{"compound": "AcSSb", "space_group": "P4/nmm, #129", "method": "r²SCAN+rVV10", "width of the hyperbolic region [eV]": 0.97, "avg. Im ε_inter for λ from 800 to 2500 nm": 6.2}
{"compound": "MgO4Ti2", "space_group": "P1, #1", "method": "r²SCAN+U", "magnetization M [μ_B/atom]": 0.00}